Simulation summary

We ran SevenNet-l3i5 (machine-learned potential) on Pt2FeMg (space group P4/mmm) (remark: doubtful: it relaxed to a cell whose proportions differ from the given one's by over 8%) and found that its bulk modulus is 208 GPa.